First-principles data

formula; space group; method; remark; energy of mixing from Pb4MgS3Se2 and Pb4MgTe3Se2 in the I4mm structure [meV/atom]
ordered Pb₄MgTe₀.₅S₂.₅Se₂; #38; DFT (PBEsol); doubtful: the cell and its end members may not have kept one structure; 22.39